First-principles data

r²SCAN run on Nd2Ni2In [P4/mbm], (110) surface, ending in half a plane of Nd over Ni finished: work function = 3.33 eV
r²SCAN run on YbNi5 [P6/mmm], (10-11) surface plane, terminated by Ni over Ni and Ni finished: work function = 4.27 eV